Relaxed structures from a DFT study of CH2OH adsorbed on Ru(10-15) precovered with 2.2 tmm per nm²

They can include metastable forms and reference structures, such as a clean host or a free molecule. Learned potentials proposed many of the starting structures, and made any amorphous part.

A slab (C13H21ORu80), relaxed in rev-vdW-DF2 with the first 40 atoms held:
115
Lattice="12.5651 0 0 -1.1695 10.7792 0 0 0 22.5" pbc="T T F"
Ru 6.883 0.747 6
Ru 6.591 3.442 6
Ru 6.299 6.136 6
Ru 6.006 8.831 6
Ru 0.308 0.034 6.134
Ru 0.016 2.728 6.134
Ru -0.276 5.423 6.134
Ru -0.569 8.118 6.134
Ru 4.544 1.856 6.804
Ru 4.252 4.551 6.804
Ru 3.96 7.246 6.804
Ru 3.667 9.941 6.804
Ru 10.535 1.143 6.937
Ru 10.242 3.838 6.937
Ru 9.95 6.533 6.937
Ru 9.657 9.227 6.937
Ru 2.498 0.271 7.607
Ru 2.205 2.966 7.607
Ru 1.913 5.661 7.607
Ru 1.621 8.355 7.607
Ru 8.196 2.252 7.741
Ru 7.903 4.947 7.741
Ru 7.611 7.642 7.741
Ru 7.318 10.337 7.741
Ru 0.159 1.381 8.411
Ru -0.134 4.075 8.411
Ru -0.426 6.77 8.411
Ru -0.718 9.465 8.411
Ru 6.149 0.667 8.544
Ru 5.857 3.362 8.544
Ru 5.564 6.057 8.544
Ru 5.272 8.752 8.544
Ru 10.385 2.49 9.214
Ru 10.092 5.185 9.214
Ru 9.8 7.88 9.214
Ru 9.508 10.574 9.214
Ru 3.81 1.777 9.348
Ru 3.518 4.471 9.348
Ru 3.225 7.166 9.348
Ru 2.933 9.861 9.348
Ru 8.343 0.899 10.01
Ru 8.057 3.604 10.013
Ru 7.751 6.301 10.013
Ru 7.463 8.993 10.007
Ru 1.766 0.192 10.129
Ru 1.468 2.884 10.125
Ru 1.178 5.587 10.121
Ru 0.887 8.273 10.109
Ru 6.004 2.011 10.778
Ru 5.701 4.719 10.782
Ru 5.42 7.414 10.78
Ru 5.119 10.1 10.795
Ru 11.972 1.308 10.937
Ru 11.686 3.986 10.945
Ru 11.394 6.702 10.935
Ru 11.108 9.379 10.928
Ru 3.934 0.436 11.615
Ru 3.629 3.117 11.624
Ru 3.338 5.835 11.624
Ru 3.055 8.518 11.619
Ru 9.62 2.407 11.72
Ru 9.369 5.115 11.692
Ru 9.046 7.803 11.706
Ru 8.757 10.486 11.732
Ru 1.594 1.538 12.326
Ru 1.318 4.279 12.32
Ru 0.97 6.909 12.331
Ru 7.271 3.484 12.435
Ru 0.728 9.652 12.381
Ru 7.565 0.804 12.466
Ru 6.996 6.174 12.521
Ru 6.7 8.9 12.467
Ru 11.656 5.364 13.126
Ru 11.26 8.05 13.116
Ru 10.995 10.68 13.112
Ru 5.305 1.956 13.236
Ru 11.889 2.667 13.174
Ru 5.001 4.619 13.311
Ru 4.705 7.382 13.254
Ru 4.354 10.02 13.339
H 9.146 8.312 14.389
C 1.307 10.036 14.47
C 7.439 5.668 14.617
H 9.455 3.091 14.729
H 8.262 4.953 14.738
H 1.993 0.205 14.769
C 2.746 10.076 14.809
H 4.005 1.446 14.931
C 10.464 2.699 14.871
O 9.998 8.508 14.865
C 10.123 9.973 14.883
C 4.659 0.541 14.963
H 2.961 7.94 15.005
H 0.814 9.208 15.005
C 6.137 5.155 15.081
C 5.022 6.078 15.106
H 7.71 6.636 15.068
C 3.517 8.886 15.064
H 9.123 10.401 15.061
C 0.252 2.969 15.165
C 11.528 3.606 15.194
C 11.351 5.058 15.203
H 10.502 1.687 15.28
H 6.668 3.064 15.326
H 1.149 3.588 15.267
C 5.829 3.765 15.255
H 5.359 7.133 15.258
H 10.345 5.397 15.482
H 0.338 1.966 15.593
H -0.43 5.614 15.735
H 4.142 5.827 15.709
H 10.804 10.199 15.722
H 5.403 0.582 15.768
H 4.975 3.515 15.891
H 4.258 8.93 15.869

A slab (C13H21ORu80), relaxed in rev-vdW-DF2 with the first 40 atoms held:
115
Lattice="12.5651 0 0 -1.1695 10.7792 0 0 0 22.5" pbc="T T F"
Ru 6.883 0.747 6
Ru 6.591 3.442 6
Ru 6.299 6.136 6
Ru 6.006 8.831 6
Ru 0.308 0.034 6.134
Ru 0.016 2.728 6.134
Ru -0.276 5.423 6.134
Ru -0.569 8.118 6.134
Ru 4.544 1.856 6.804
Ru 4.252 4.551 6.804
Ru 3.96 7.246 6.804
Ru 3.667 9.941 6.804
Ru 10.535 1.143 6.937
Ru 10.242 3.838 6.937
Ru 9.95 6.533 6.937
Ru 9.657 9.227 6.937
Ru 2.498 0.271 7.607
Ru 2.205 2.966 7.607
Ru 1.913 5.661 7.607
Ru 1.621 8.355 7.607
Ru 8.196 2.252 7.741
Ru 7.903 4.947 7.741
Ru 7.611 7.642 7.741
Ru 7.318 10.337 7.741
Ru 0.159 1.381 8.411
Ru -0.134 4.075 8.411
Ru -0.426 6.77 8.411
Ru -0.718 9.465 8.411
Ru 6.149 0.667 8.544
Ru 5.857 3.362 8.544
Ru 5.564 6.057 8.544
Ru 5.272 8.752 8.544
Ru 10.385 2.49 9.214
Ru 10.092 5.185 9.214
Ru 9.8 7.88 9.214
Ru 9.508 10.574 9.214
Ru 3.81 1.777 9.348
Ru 3.518 4.471 9.348
Ru 3.225 7.166 9.348
Ru 2.933 9.861 9.348
Ru 8.345 0.907 10.011
Ru 8.05 3.604 10.009
Ru 7.76 6.294 10.016
Ru 7.469 8.982 10.011
Ru 1.763 0.186 10.123
Ru 1.474 2.889 10.123
Ru 1.181 5.582 10.122
Ru 0.887 8.277 10.128
Ru 5.998 2.006 10.789
Ru 5.708 4.709 10.769
Ru 5.414 7.4 10.773
Ru 5.136 10.098 10.779
Ru 11.679 3.98 10.921
Ru 11.383 6.692 10.895
Ru 11.094 9.402 10.928
Ru 11.971 1.285 10.961
Ru 3.922 0.433 11.624
Ru 3.628 3.128 11.638
Ru 3.346 5.826 11.619
Ru 3.049 8.498 11.634
Ru 9.619 2.414 11.722
Ru 9.345 5.099 11.73
Ru 9.053 7.796 11.73
Ru 8.743 10.483 11.719
Ru 1.592 1.558 12.321
Ru 1.284 4.194 12.317
Ru 0.717 9.631 12.323
Ru 0.976 6.925 12.389
Ru 7.58 0.815 12.462
Ru 7.248 3.469 12.463
Ru 7 6.2 12.52
Ru 6.669 8.928 12.457
Ru 11.901 2.668 13.102
Ru 11.513 5.317 13.098
Ru 11.235 8.035 13.105
Ru 4.967 4.597 13.246
Ru 4.403 10.013 13.23
Ru 11.017 10.755 13.184
Ru 5.316 1.956 13.281
Ru 4.694 7.367 13.259
C 1.42 6.942 14.534
C 7.557 6.228 14.627
H 8.461 10.747 14.616
H 3.347 0.469 14.684
H 8.21 5.372 14.832
H 2.114 6.12 14.752
H 8.037 7.191 14.842
H 1.833 7.928 14.78
C 9.522 10.572 14.814
C 5.266 0.631 14.965
C 11.049 2.299 15.009
H 9.958 2.411 15.013
C 0.046 6.721 14.955
C 11.523 0.919 15.118
C -0.443 5.379 15.143
C 6.181 6.097 15.067
H 4.422 10.289 15.121
C 0.36 0.624 15.21
C -0.829 7.854 15.17
H 1.055 1.459 15.338
C 5.612 4.779 15.27
C 5.382 7.287 15.276
H 9.746 9.611 15.281
O 3.934 0.84 15.387
H 0.322 4.629 15.37
H 6.332 3.996 15.539
H 5.945 8.188 15.546
H -0.312 8.753 15.511
H 5.931 1.153 15.674
H 11.544 2.994 15.698
H 11.205 5.276 15.739
H 10.82 7.636 15.737
H -0.494 10.484 15.703
H 4.69 4.742 15.868
H 4.47 7.15 15.876

A slab (C13H21ORu80), relaxed in rev-vdW-DF2 with the first 40 atoms held:
115
Lattice="12.5651 0 0 -1.1695 10.7792 0 0 0 22.5" pbc="T T F"
Ru 6.883 0.747 6
Ru 6.591 3.442 6
Ru 6.299 6.136 6
Ru 6.006 8.831 6
Ru 0.308 0.034 6.134
Ru 0.016 2.728 6.134
Ru -0.276 5.423 6.134
Ru -0.569 8.118 6.134
Ru 4.544 1.856 6.804
Ru 4.252 4.551 6.804
Ru 3.96 7.246 6.804
Ru 3.667 9.941 6.804
Ru 10.535 1.143 6.937
Ru 10.242 3.838 6.937
Ru 9.95 6.533 6.937
Ru 9.657 9.227 6.937
Ru 2.498 0.271 7.607
Ru 2.205 2.966 7.607
Ru 1.913 5.661 7.607
Ru 1.621 8.355 7.607
Ru 8.196 2.252 7.741
Ru 7.903 4.947 7.741
Ru 7.611 7.642 7.741
Ru 7.318 10.337 7.741
Ru 0.159 1.381 8.411
Ru -0.134 4.075 8.411
Ru -0.426 6.77 8.411
Ru -0.718 9.465 8.411
Ru 6.149 0.667 8.544
Ru 5.857 3.362 8.544
Ru 5.564 6.057 8.544
Ru 5.272 8.752 8.544
Ru 10.385 2.49 9.214
Ru 10.092 5.185 9.214
Ru 9.8 7.88 9.214
Ru 9.508 10.574 9.214
Ru 3.81 1.777 9.348
Ru 3.518 4.471 9.348
Ru 3.225 7.166 9.348
Ru 2.933 9.861 9.348
Ru 8.346 0.903 10.024
Ru 8.053 3.604 10.017
Ru 7.758 6.293 10.023
Ru 7.467 8.991 10.019
Ru 1.775 0.202 10.127
Ru 1.473 2.886 10.117
Ru 1.182 5.586 10.124
Ru 0.896 8.273 10.114
Ru 6.008 2.015 10.732
Ru 5.707 4.711 10.77
Ru 5.41 7.405 10.776
Ru 5.109 10.099 10.805
Ru 11.686 3.984 10.947
Ru 11.388 6.704 10.949
Ru 11.973 1.305 10.954
Ru 11.096 9.385 10.95
Ru 3.939 0.428 11.634
Ru 3.644 3.114 11.643
Ru 3.337 5.82 11.623
Ru 3.052 8.507 11.638
Ru 9.612 2.411 11.728
Ru 9.365 5.109 11.698
Ru 9.054 7.795 11.697
Ru 8.749 10.486 11.724
Ru 1.606 1.524 12.334
Ru 1.308 4.269 12.323
Ru 0.976 6.919 12.337
Ru 0.704 9.624 12.319
Ru 7.543 0.835 12.471
Ru 7.216 3.451 12.468
Ru 7.004 6.185 12.517
Ru 6.684 8.92 12.464
Ru 11.656 5.365 13.128
Ru 11.313 8.07 13.129
Ru 11.079 10.694 13.119
Ru 11.891 2.67 13.18
Ru 4.962 4.601 13.247
Ru 5.229 1.953 13.271
Ru 4.713 7.316 13.255
Ru 4.433 10.023 13.348
H 9.178 8.419 14.304
C 7.618 5.977 14.597
H 9.445 3.115 14.715
H 8.179 5.048 14.756
O 10.002 8.573 14.841
C 10.453 2.722 14.868
H 8.187 6.854 14.918
C 10.165 10.03 14.881
H 1.913 10.066 14.86
C 6.24 5.941 15.048
C 2.968 9.829 15.029
H 9.174 10.482 15.042
C 0.241 2.997 15.172
C 11.516 3.63 15.195
C 11.335 5.082 15.202
C 5.531 7.187 15.223
C 5.039 0.116 15.33
C 4.655 1.526 15.267
H 3.573 1.712 15.343
H 10.489 1.714 15.285
H 1.136 3.617 15.277
C 5.6 4.678 15.283
H 6.198 8.028 15.426
H 3.155 8.834 15.438
C 5.254 10.526 15.369
H 7.162 0.547 15.478
H 6.272 3.854 15.538
H 10.325 5.417 15.47
H 0.331 1.991 15.595
H -0.451 5.642 15.736
H 10.836 10.232 15.733
H 5.228 2.167 15.947
H 4.672 4.698 15.872
H 4.658 7.147 15.894
H 5.526 9.59 15.851

A slab (C13H21ORu80), relaxed in rev-vdW-DF2 with the first 40 atoms held:
115
Lattice="12.5651 0 0 -1.1695 10.7792 0 0 0 22.5" pbc="T T F"
Ru 6.883 0.747 6
Ru 6.591 3.442 6
Ru 6.299 6.136 6
Ru 6.006 8.831 6
Ru 0.308 0.034 6.134
Ru 0.016 2.728 6.134
Ru -0.276 5.423 6.134
Ru -0.569 8.118 6.134
Ru 4.544 1.856 6.804
Ru 4.252 4.551 6.804
Ru 3.96 7.246 6.804
Ru 3.667 9.941 6.804
Ru 10.535 1.143 6.937
Ru 10.242 3.838 6.937
Ru 9.95 6.533 6.937
Ru 9.657 9.227 6.937
Ru 2.498 0.271 7.607
Ru 2.205 2.966 7.607
Ru 1.913 5.661 7.607
Ru 1.621 8.355 7.607
Ru 8.196 2.252 7.741
Ru 7.903 4.947 7.741
Ru 7.611 7.642 7.741
Ru 7.318 10.337 7.741
Ru 0.159 1.381 8.411
Ru -0.134 4.075 8.411
Ru -0.426 6.77 8.411
Ru -0.718 9.465 8.411
Ru 6.149 0.667 8.544
Ru 5.857 3.362 8.544
Ru 5.564 6.057 8.544
Ru 5.272 8.752 8.544
Ru 10.385 2.49 9.214
Ru 10.092 5.185 9.214
Ru 9.8 7.88 9.214
Ru 9.508 10.574 9.214
Ru 3.81 1.777 9.348
Ru 3.518 4.471 9.348
Ru 3.225 7.166 9.348
Ru 2.933 9.861 9.348
Ru 8.343 0.9 10.011
Ru 8.049 3.596 10.021
Ru 7.758 6.298 10.014
Ru 7.463 8.993 10.011
Ru 1.764 0.194 10.123
Ru 1.467 2.884 10.12
Ru 1.179 5.584 10.123
Ru 0.89 8.276 10.113
Ru 6.002 2.009 10.783
Ru 5.703 4.702 10.762
Ru 5.418 7.42 10.79
Ru 5.121 10.1 10.797
Ru 11.972 1.304 10.939
Ru 11.691 3.981 10.946
Ru 11.392 6.701 10.932
Ru 11.108 9.38 10.929
Ru 3.936 0.435 11.626
Ru 3.631 3.089 11.615
Ru 3.33 5.846 11.617
Ru 3.061 8.502 11.615
Ru 9.621 2.396 11.723
Ru 9.382 5.105 11.684
Ru 9.048 7.798 11.704
Ru 8.758 10.484 11.729
Ru 1.598 1.533 12.324
Ru 1.32 4.272 12.322
Ru 0.969 6.903 12.328
Ru 0.73 9.628 12.379
Ru 7.568 0.828 12.465
Ru 7.272 3.583 12.505
Ru 6.981 6.195 12.471
Ru 6.691 8.914 12.476
Ru 11.644 5.358 13.122
Ru 11.251 8.048 13.113
Ru 11.006 10.68 13.115
Ru 11.917 2.66 13.177
Ru 4.922 4.628 13.247
Ru 5.322 1.919 13.281
Ru 4.722 7.346 13.271
Ru 4.36 10.014 13.335
C 7.431 4.816 14.42
H 9.132 8.292 14.401
H 7.826 5.866 14.463
C 1.336 9.715 14.492
H 9.576 2.889 14.848
H 8.219 4.178 14.843
C 2.774 9.835 14.807
H 3.118 7.715 14.926
O 9.989 8.5 14.863
H 0.922 8.789 14.925
C 10.104 9.965 14.87
H 0.787 10.577 14.905
C 4.588 0.339 15.021
H 3.893 1.198 14.98
C 10.622 2.604 14.953
C 6.086 4.695 15.015
C 3.645 8.687 14.99
H 9.101 10.388 15.027
C 0.385 3.066 15.108
C 5.483 3.387 15.158
C 11.619 3.608 15.2
H 1.239 3.75 15.156
C 11.34 5.043 15.199
C 5.231 5.856 15.154
H 6.214 2.566 15.296
H 5.768 6.814 15.284
H 10.776 1.619 15.397
H 0.57 2.078 15.54
H 10.31 5.31 15.474
H -0.485 5.658 15.727
H 10.772 10.202 15.717
H 5.323 0.406 15.832
H 4.607 3.308 15.809
H 4.348 5.755 15.792
H 4.372 8.742 15.809

A slab (C12H18Ru80), relaxed in rev-vdW-DF2 with the first 40 atoms held:
110
Lattice="12.5651 0 0 -1.1695 10.7792 0 0 0 22.5" pbc="T T F"
Ru 6.883 0.747 6
Ru 6.591 3.442 6
Ru 6.299 6.136 6
Ru 6.006 8.831 6
Ru 0.308 0.034 6.134
Ru 0.016 2.728 6.134
Ru -0.276 5.423 6.134
Ru -0.569 8.118 6.134
Ru 4.544 1.856 6.804
Ru 4.252 4.551 6.804
Ru 3.96 7.246 6.804
Ru 3.667 9.941 6.804
Ru 10.535 1.143 6.937
Ru 10.242 3.838 6.937
Ru 9.95 6.533 6.937
Ru 9.657 9.227 6.937
Ru 2.498 0.271 7.607
Ru 2.205 2.966 7.607
Ru 1.913 5.661 7.607
Ru 1.621 8.355 7.607
Ru 8.196 2.252 7.741
Ru 7.903 4.947 7.741
Ru 7.611 7.642 7.741
Ru 7.318 10.337 7.741
Ru 0.159 1.381 8.411
Ru -0.134 4.075 8.411
Ru -0.426 6.77 8.411
Ru -0.718 9.465 8.411
Ru 6.149 0.667 8.544
Ru 5.857 3.362 8.544
Ru 5.564 6.057 8.544
Ru 5.272 8.752 8.544
Ru 10.385 2.49 9.214
Ru 10.092 5.185 9.214
Ru 9.8 7.88 9.214
Ru 9.508 10.574 9.214
Ru 3.81 1.777 9.348
Ru 3.518 4.471 9.348
Ru 3.225 7.166 9.348
Ru 2.933 9.861 9.348
Ru 8.348 0.906 10.006
Ru 8.051 3.604 10.007
Ru 7.758 6.295 10.016
Ru 7.469 8.984 10.009
Ru 1.767 0.188 10.124
Ru 1.478 2.889 10.126
Ru 1.179 5.582 10.12
Ru 0.889 8.277 10.128
Ru 6.008 2.012 10.788
Ru 5.707 4.713 10.775
Ru 5.414 7.4 10.775
Ru 5.125 10.105 10.787
Ru 11.678 3.979 10.921
Ru 11.383 6.692 10.895
Ru 11.09 9.403 10.927
Ru 11.972 1.286 10.959
Ru 3.632 3.132 11.642
Ru 3.344 5.821 11.615
Ru 3.05 8.501 11.642
Ru 3.924 0.422 11.654
Ru 9.626 2.414 11.72
Ru 9.342 5.098 11.731
Ru 9.054 7.795 11.729
Ru 8.742 10.484 11.719
Ru 1.593 1.564 12.323
Ru 1.286 4.192 12.316
Ru 0.713 9.626 12.32
Ru 0.973 6.929 12.384
Ru 7.555 0.826 12.471
Ru 7.263 3.485 12.456
Ru 7.002 6.21 12.524
Ru 6.667 8.934 12.453
Ru 11.902 2.669 13.105
Ru 11.514 5.315 13.099
Ru 11.222 8.031 13.104
Ru 5.323 1.923 13.216
Ru 4.44 10.04 13.214
Ru 11.019 10.754 13.177
Ru 4.968 4.6 13.255
Ru 4.686 7.366 13.258
C 1.4 6.99 14.533
C 7.551 6.273 14.634
H 8.498 10.774 14.658
H 8.215 5.426 14.844
H 2.119 6.192 14.759
H 8.018 7.243 14.843
H 1.781 7.99 14.777
C 9.56 10.582 14.836
C 11.12 2.3 15.042
C 0.033 6.727 14.955
C 11.582 0.917 15.129
H 10.03 2.424 15.082
C -0.415 5.37 15.136
C 6.177 6.127 15.074
C 0.419 0.604 15.174
C 11.687 7.83 15.175
H 1.131 1.429 15.273
H 0.373 4.641 15.347
C 5.622 4.803 15.276
C 5.361 7.308 15.28
H 9.779 9.615 15.293
H 6.347 4.026 15.543
H -0.397 8.737 15.543
H 5.909 8.218 15.552
H 11.646 2.987 15.715
H 11.243 5.236 15.741
H 10.769 7.573 15.723
H -0.425 10.46 15.652
H 4.702 4.761 15.877
H 4.448 7.157 15.875
